Simulation summary

Calculations on Fm-3m Ir(111) on Pnma CuSbS2(001) with r²SCAN+rVV10 (remark: this method failed a lab check: work of separation) yield a work of separation of 1.91 J/m². Calculations on cubic BaF$_2$(111) deposited on cubic Rb$_2$PbCl$_6$(111) with r²SCAN+rVV10 yield a work of separation of 0.333 J/m², a shortest distance across of 2.67 Å and an interface dipole of 0.120 eV. With r²SCAN+rVV10, we obtain for Mo(110) on a MoC(10−10) substrate a work of separation of 5.96 J/m², a work of adhesion (at most twice the metal's surface energy) of 5.96 J/m², a contact angle of 39.8 degrees and a spacing of 1.56 Å. Calculations on cubic TiIr$_3$(100) deposited on cubic TaIr$_3$(100), lattice match 2 with r²SCAN+rVV10 yield a work of separation of 8.03 J/m², a shortest distance across of 2.72 Å and a contact potential of 0.0640 eV. Calculations on AuCu3-type TmIn$_3$(111) deposited on body-centered tetragonal In(101) with r²SCAN+rVV10 yield a work of separation of 1.29 J/m², a shortest distance across of 3.22 Å and a contact potential of 0.111 eV. With r²SCAN+rVV10, we obtain for Fe(110) on Mg2SiO4(100) (olivine structure) (remark: this method failed a lab check: a work of adhesion's change between two substrates) a work of separation of 1.13 J/m², a work of adhesion (at most twice the metal's surface energy) of 1.13 J/m² and a contact angle of 127 degrees. Calculations on Pna21 BiInO3(010) on Imma Zn2SnO4(010) [spinel (110)] with r²SCAN+rVV10 yield a work of separation of 1.81 J/m², a shortest distance across of 1.99 Å and an interface dipole of -0.409 eV. With r²SCAN+rVV10, we obtain for rhombohedral RbNdSe$_2$(0001) deposited on rhombohedral Ga$_2$O$_3$(0001) a work of separation of 0.453 J/m², a shortest distance across of 2.58 Å and an interface dipole of -2.99 eV. With r²SCAN+rVV10, we obtain for F-43m BeSe(110) on I-42d CuAlS2(110) a work of separation of 1.43 J/m², a shortest distance across of 2.07 Å and an interface dipole of -0.0823 eV. Calculations on Fm-3m ZrN(100) on P-62m SrAs(10-10) with r²SCAN+rVV10 (remark: this method failed a lab check: work of separation) yield a work of separation of 1.24 J/m². With r²SCAN+rVV10, we obtain for cubic BeS(110) deposited on ferroelectric orthorhombic ZrO$_2$(100) a work of separation of 0.759 J/m², a shortest distance across of 1.60 Å and an interface dipole of 0.565 eV. With r²SCAN+rVV10, we obtain for tetragonal MnF$_2$(110) deposited on tetragonal MgSiAs$_2$(110) a work of separation of 0.620 J/m², a shortest distance across of 1.88 Å and an interface dipole of 0.369 eV. With r²SCAN+rVV10, we obtain for monoclinic Ta$_2$Te$_3$(20-1) deposited on cubic RbCl(100) (remark: this method failed a lab check: work of separation) a work of separation of 0.209 J/m². With r²SCAN+rVV10, we obtain for P42/mnm RuO2(100) on P42/mnm ZnF2(110), fit 3 (remark: this method failed a lab check: work of separation) a work of separation of 1.23 J/m². Calculations on tetragonal CuAlS$_2$(110) deposited on cubic CdTe(110) with r²SCAN+rVV10 yield a work of separation of 0.315 J/m², a shortest distance across of 2.58 Å and an interface dipole of 0.386 eV. Calculations on trigonal Ta$_2$C(01-11) deposited on cubic ZrRu(110) with r²SCAN+rVV10 yield a work of separation of 3.85 J/m², a shortest distance across of 2.18 Å and a contact potential of 0.253 eV. With r²SCAN+rVV10, we obtain for Fm-3m Ir(111) on P-3m1 Ta2C(0001) a work of separation of 6.66 J/m², a shortest distance across of 2.50 Å and a contact potential of 0.594 eV. Calculations on TiO$_2$(101) [P4$_2$/mnm] deposited on orthorhombic SrSi$_6$N$_8$(010), lattice match 3 with r²SCAN+rVV10 yield a work of separation of 2.19 J/m², a shortest distance across of 1.70 Å and an interface dipole of -0.591 eV. With r²SCAN+rVV10, we obtain for cubic BaO(100) deposited on tetragonal K$_2$HgO$_2$(001) a work of separation of 0.816 J/m², a shortest distance across of 2.66 Å and an interface dipole of 1.44 eV. Calculations on tetragonal ZnCN$_2$(110) deposited on tetragonal CuInS$_2$(101) with r²SCAN+rVV10 yield a work of separation of 0.998 J/m², a shortest distance across of 2.23 Å and an interface dipole of -0.250 eV. Calculations on scheelite-type SrZnF$_4$(001) deposited on tetragonal Ba$_2$OTe(001) with r²SCAN+rVV10 yield a work of separation of 0.475 J/m², a shortest distance across of 2.66 Å and an interface dipole of -0.0356 eV. Calculations on Pnma PtGe(101) on Fm-3m Cu(111), fit 3 with r²SCAN+rVV10 yield a work of separation of 2.91 J/m², a shortest distance across of 2.44 Å and a contact potential of -0.0534 eV. Calculations on cubic NaCl(100) deposited on tetragonal Bi$_2$OS$_2$(001), lattice match 2 with r²SCAN+rVV10 yield a work of separation of 0.241 J/m², a shortest distance across of 3.16 Å and an interface dipole of -0.0335 eV. Calculations on hexagonal Zr(10-11) deposited on monoclinic TiO(20-1) with r²SCAN+rVV10 yield a work of separation of 2.71 J/m², a shortest distance across of 2.30 Å and a contact potential of 0.960 eV.